Ge5SiP6 [#8], nanosheet, 2L | PBE0@PBE | ionisation energy: 5.50 eV